Simulation summary

r²SCAN+rVV10 gives an MFM capacitor at V = 0 (film: Pca21 Hf$_{0.5}$Zr$_{0.5}$O$_{2}$ (001), both electrodes: TiN (111) with Ti termination) (8 cation planes thick, ordered alloy, rock-salt TiN strained to fit the film, abrupt single-domain model, polarization counted from cubic fluorite, with Nb in place of all the outermost cations and 1/2 O added for each outermost cation at its top interface, polarized away from the top interface) (remark: the same calculation in HSE06 missed its lab check; the film became distorted at an interface) an electron barrier (interface that the polarization points away from) of 1.63 eV, an electron barrier (interface that the polarization points toward) of 0.35 eV, a hole barrier (interface that the polarization points away from) of 2.95 eV and a hole barrier (interface that the polarization points toward) of 4.22 eV.